We ran AMSET without the carriers' screening of phonons (r2SCAN's bands fitted to HSE06's, with spin-orbit coupling) on ordered AgAlTe₁.₅Se₀.₅ (No. 5) and found that its n-type carrier mobility at 600 K computed with AMSET is 189 cm2/V·s, its maximum n-type power factor at 600 K (AMSET) is 6.0 μW/(cm K²), its AMSET thermopower at n = 10¹⁹ cm⁻³ and T = 600 K is -171 uV/K, its maximum figure of merit zT under electron doping at 600 K using an assumed lattice thermal conductivity is 0.29, its μe (AMSET, 600 K, second-best axis) is 186 cm2/V·s and its Fröhlich scattering rate for electrons in the pristine material at 600 K is 48.6 per ps.
We ran AMSET without the carriers' screening of phonons (r2SCAN's bands fitted to HSE06's, with spin-orbit coupling) on La₂MgNiO₆ (No. 148) and found that its n-type carrier mobility at 600 K computed with AMSET is 3 cm2/V·s, its maximum n-type power factor at 600 K (AMSET) is 4.9 μW/(cm K²), its AMSET thermopower at n = 10¹⁹ cm⁻³ and T = 600 K is -460 uV/K, its maximum figure of merit zT under electron doping at 600 K using an assumed lattice thermal conductivity is 0.25, its μe (AMSET, 600 K, second-best axis) is 3 cm2/V·s and its Fröhlich scattering rate for electrons in the pristine material at 600 K is 372.0 per ps.
We ran AMSET, without screening, in r2SCAN with spin-orbit coupling on Cu₂SiS₃ (No. 36) (temperature: 600, carriers: electrons, doping: 19) and found that its n-type carrier mobility at 600 K computed with AMSET is 39 cm2/V·s, its AMSET thermopower at n = 10¹⁹ cm⁻³ and T = 600 K is -421 uV/K and its maximum n-type power factor at 600 K (AMSET) is 17.5 μW/(cm K²).
When alpha′-Ga₂S₃ (No. 9) is calculated with AMSET without the carriers' screening of phonons (r2SCAN's bands fitted to HSE06's, with spin-orbit coupling), the n-type carrier mobility at 600 K computed with AMSET is 38 cm2/V·s, the maximum n-type power factor at 600 K (AMSET) is 2.9 μW/(cm K²), the AMSET thermopower at n = 10¹⁹ cm⁻³ and T = 600 K is -226 uV/K, the maximum figure of merit zT under electron doping at 600 K using an assumed lattice thermal conductivity is 0.15, the μe (AMSET, 600 K, second-best axis) is 31 cm2/V·s and the Fröhlich scattering rate for electrons in the pristine material at 600 K is 143.4 per ps.
We ran AMSET without the carriers' screening of phonons (r2SCAN's bands fitted to HSE06's, with spin-orbit coupling) on shirokshinite (K₀.₅Na₀.₅MgSi₂O₅F) and found that its n-type carrier mobility at 600 K computed with AMSET is 6 cm2/V·s, its maximum n-type power factor at 600 K (AMSET) is 1.1 μW/(cm K²), its AMSET thermopower at n = 10¹⁹ cm⁻³ and T = 600 K is -280 uV/K, its maximum figure of merit zT under electron doping at 600 K using an assumed lattice thermal conductivity is 0.06, its μe (AMSET, 600 K, second-best axis) is 6 cm2/V·s and its Fröhlich scattering rate for electrons in the pristine material at 600 K is 543.4 per ps.
We ran AMSET without the carriers' screening of phonons (r2SCAN's bands fitted to HSE06's, with spin-orbit coupling) on Cu₂CdSiSe₂S₂ (No. 5) and found that its n-type carrier mobility at 600 K computed with AMSET is 118 cm2/V·s, its maximum n-type power factor at 600 K (AMSET) is 5.3 μW/(cm K²), its AMSET thermopower at n = 10¹⁹ cm⁻³ and T = 600 K is -187 uV/K, its maximum figure of merit zT under electron doping at 600 K using an assumed lattice thermal conductivity is 0.26, its μe (AMSET, 600 K, second-best axis) is 120 cm2/V·s and its Fröhlich scattering rate for electrons in the pristine material at 600 K is 68.8 per ps.
We ran AMSET without the carriers' screening of phonons (r2SCAN's bands fitted to HSE06's, with spin-orbit coupling) on MgZnTe2 (P-4m2) and found that its n-type carrier mobility at 600 K computed with AMSET is 119 cm2/V·s, its maximum n-type power factor at 600 K (AMSET) is 5.0 μW/(cm K²), its AMSET thermopower at n = 10¹⁹ cm⁻³ and T = 600 K is -176 uV/K, its maximum figure of merit zT under electron doping at 600 K using an assumed lattice thermal conductivity is 0.22, its μe (AMSET, 600 K, second-best axis) is 125 cm2/V·s and its Fröhlich scattering rate for electrons in the pristine material at 600 K is 80.5 per ps.
When La₂GaN₃ (No. 15) is calculated with AMSET without the carriers' screening of phonons (r2SCAN's bands fitted to HSE06's, with spin-orbit coupling), the n-type carrier mobility at 600 K computed with AMSET is 6 cm2/V·s, the maximum n-type power factor at 600 K (AMSET) is 6.5 μW/(cm K²), the AMSET thermopower at n = 10¹⁹ cm⁻³ and T = 600 K is -420 uV/K, the maximum figure of merit zT under electron doping at 600 K using an assumed lattice thermal conductivity is 0.28, the μe (AMSET, 600 K, second-best axis) is 7 cm2/V·s and the Fröhlich scattering rate for electrons in the pristine material at 600 K is 256.7 per ps.
We ran AMSET without the carriers' screening of phonons (r2SCAN's bands fitted to HSE06's, with spin-orbit coupling) on ZnGa₂S₄ (No. 111) and found that its n-type carrier mobility at 600 K computed with AMSET is 54 cm2/V·s, its maximum n-type power factor at 600 K (AMSET) is 3.8 μW/(cm K²), its AMSET thermopower at n = 10¹⁹ cm⁻³ and T = 600 K is -210 uV/K, its maximum figure of merit zT under electron doping at 600 K using an assumed lattice thermal conductivity is 0.17, its μe (AMSET, 600 K, second-best axis) is 57 cm2/V·s and its Fröhlich scattering rate for electrons in the pristine material at 600 K is 118.0 per ps.
When AuSbSe (Pca21) is calculated with AMSET without the carriers' screening of phonons (r2SCAN's bands fitted to HSE06's, with spin-orbit coupling), the n-type carrier mobility at 600 K computed with AMSET is 261 cm2/V·s, the maximum n-type power factor at 600 K (AMSET) is 36.0 μW/(cm K²), the AMSET thermopower at n = 10¹⁹ cm⁻³ and T = 600 K is -295 uV/K, the maximum figure of merit zT under electron doping at 600 K using an assumed lattice thermal conductivity is 1.25, the μe (AMSET, 600 K, second-best axis) is 214 cm2/V·s and the Fröhlich scattering rate for electrons in the pristine material at 600 K is 20.5 per ps.
We ran AMSET without the carriers' screening of phonons (r2SCAN's bands fitted to HSE06's, with spin-orbit coupling) on berndtite (SnS₂) (No. 164) and found that its n-type carrier mobility at 600 K computed with AMSET is 24 cm2/V·s, its maximum n-type power factor at 600 K (AMSET) is 17.7 μW/(cm K²), its AMSET thermopower at n = 10¹⁹ cm⁻³ and T = 600 K is -420 uV/K, its maximum figure of merit zT under electron doping at 600 K using an assumed lattice thermal conductivity is 0.70, its μe (AMSET, 600 K, second-best axis) is 28 cm2/V·s and its Fröhlich scattering rate for electrons in the pristine material at 600 K is 155.8 per ps.
We ran AMSET without the carriers' screening of phonons (r2SCAN's bands fitted to HSE06's, with spin-orbit coupling) on Na₂AgSb (No. 63) and found that its n-type carrier mobility at 600 K computed with AMSET is 34 cm2/V·s, its maximum n-type power factor at 600 K (AMSET) is 18.3 μW/(cm K²), its AMSET thermopower at n = 10¹⁹ cm⁻³ and T = 600 K is -371 uV/K, its maximum figure of merit zT under electron doping at 600 K using an assumed lattice thermal conductivity is 0.66, its μe (AMSET, 600 K, second-best axis) is 34 cm2/V·s and its Fröhlich scattering rate for electrons in the pristine material at 600 K is 124.0 per ps.